Formula & Case & Functional & Remark & Result \\
\hline
N-vacancy defect near the interface between Si4O5N2 and Si(001) & 3-coordinated site (all Si) in amorphous Si4O5N2, 0.1 Å away from interface 2 & TASK & one site in one model; a metastable level in HSE06; the defect moves or rebonds away from this site; includes a wider rearrangement of the stack; the same calculation in HSE06 missed its lab check & transition level above valence band of Si (0/-1) 0.33 eV \\
O-vacancy defect near the interface between SiO2 and Si(001) & Δz = 0.2 Å into Si from interface 2, site with coordination 2 (all Si) & TASK & one site in one model; one charge is only metastable; the same calculation in HSE06 missed its lab check & transition level above valence band of Si (+2/+1) -0.51 eV; transition level above valence band of Si (+2/0) -1.05 eV; transition level above valence band of Si (+1/0) -1.60 eV \\
O vacancy near the interface in Hf0.5Zr0.5O2/SiO2/Si(001) & 2.8 Å into the amorphous Hf0.5Zr0.5O2 from interface 3, the second interface of SiO2 with Hf0.5Zr0.5O2, at a site bonded to 1 Hf + 3 Zr & TASK & one site in one model; a metastable level in HSE06; the same calculation in HSE06 missed its lab check & transition level above valence band of Si (+1/0) 0.17 eV \\
Si2=N• dangling bond near the Si2N2O/Si(001) interface & 0.4 Å from interface 1 on the amorphous Si2N2O side & TASK & one site in one model; the defect moves or rebonds away from this site; the same calculation in HSE06 missed its lab check & transition level above valence band of Si (+1/0) 0.33 eV \\
interstitial H near the interface of Si3N4 on Si(001) & 0.3 Å into the Si from interface 2, bonded to 1 N at charge +1, bonded to 1 Si at charge -1 & HISS & one site in one model; the same calculation in HSE06 missed its lab check & transition level above valence band of Si (+1/-1) 0.76 eV \\
interstitial H near the interface of Al2O3 on Si(001) & 0.2 Å into the Si from interface 2, the lower (001) face of Si against Al2O3, bonded to 1 O at charge +1, bonded to 1 Si at charge -1 & r2SCAN & one site in one model; a metastable level in HSE06; the same calculation in HSE06 missed its lab check & transition level above valence band of Si (+1/0) 0.56 eV; transition level above valence band of Si (0/-1) 0.20 eV \\
HfO2/SiO2 on Si(110) & Si dangling bond (backed by three Si, a centre of the Pb family) near the interface, 0.9 Å into the Si from interface 4, the lower (110) face of Si against SiO2 & HSE06 & one site in one model; this method failed its lab check & transition level above valence band of Si (0/-1) 1.03 eV; transition level below conduction band of Si (0/-1) 0.10 eV; transition level above valence band of amorphous HfO2 (0/-1) 3.61 eV; transition level below conduction band of amorphous HfO2 (0/-1) 1.94 eV; transition level above valence band of amorphous SiO2 (0/-1) 4.62 eV; transition level below conduction band of amorphous SiO2 (0/-1) 2.85 eV \\
O vacancy near the interface in ZrO2/SiO2/Si(001) & Si(001)/a-SiO2 interface 1, upper Si face, 2.2 Å inside the SiO2, site with 2 nearest-neighbor Si & HSE06 & one site in one model; one charge is only metastable; not converged with the cell's size; this method missed its lab check & transition level above valence band of Si (+2/0) -0.89 eV; transition level below conduction band of Si (+2/0) 2.02 eV; transition level above valence band of amorphous SiO2 (+2/0) 2.90 eV; transition level below conduction band of amorphous SiO2 (+2/0) 4.58 eV; transition level above valence band of amorphous ZrO2 (+2/0) 2.20 eV; transition level below conduction band of amorphous ZrO2 (+2/0) 2.87 eV \\